DFT results

HISS gives a near-interface C dangling bond with three Si back-bonds at SiO2 on both polar faces of 4H-SiC, in model 4 (0.8 Å into the 4H-SiC from interface 2, the C face, (000-1), of 4H-SiC against SiO2, total charge 0, reaction: C• + H2 → C-H + H) (remark: one path at one site in one model; the same calculation in HSE06 missed its lab check) an activation energy of the forward reaction of 0.50 eV, a backward barrier of 0.47 eV and an energy of reaction (final minus initial state) of 0.02 eV.